Calculated properties

With DFT-r2SCAN, we obtain for Mg3Be2Zr2N6 in R-3m, rhombohedral a net spin moment of 0.0 μB/atom.
With DFT-PBE, we obtain for Eu2AlF7 in P21/c, monoclinic a net spin moment of 1.4 μB/atom.
With DFT-r2SCAN, we obtain for pyrochlore gadolinium hafnate a formation energy from the elements of -3.8 eV/atom.
With DFT-HSE06, we obtain for rubidium polyphosphate in R3m, rhombohedral a net spin moment of 0.0 μB/atom.
With DFT-PBE, we obtain for Ti4Nb3Sn in Im-3m, cubic a calculated bandgap energy of 0.0 eV.
Calculations on CaLa2TiO6 in P21/c with DD-r2SCANH with spin-orbit coupling yield a DD-r2SCANH minimum direct gap minus fundamental gap of 0.05 eV.
Calculations on manganese nickel nitride in P4/nmm, tetragonal with r2SCAN+rVV10 yield a calculated bandgap energy of 0.0 eV.
Calculations on BaWON2 in Cmc21, orthorhombic with DFT-HSE06 yield a calculated bandgap energy of 1.8 eV.